Formula & Symmetry & Case & Functional & Theoretical band gap [eV] \\
\hline
K3TaSeTe3 & R3m & +2.4% uniaxial strain along [1-100] & DD-r²SCANH & 2.75 \\
Rb3Al2GaBi3H3 & R3 & +3% uniaxial strain along [1-100] & GW (G0W0@r²SCAN) & 0.81 \\
ordered K$_{0.5}$Rb$_{0.5}$TlO & No. 8 & ε$_{biax}$ = -1.6% in the (010) plane & HSE06 hybrid DFT & 1.92 \\
HfAgNiAl & No. 186 & - & HSE06 hybrid DFT & 0.00 \\
K2LiScI2Br4 & I4/m & -1.5% biaxial strain in the (110) plane & HSE06 hybrid DFT & 4.09 \\
Mn2AlPd9 & P-3m1 & - & DFT (PBEsol) & 0.00 \\
LuScIn$_{2}$N$_{4}$ & No. 65 & - & HSE06 hybrid DFT & 1.16 \\
Ga4NP2Sb & P-4m2 & - & HSE03 & 0.23 \\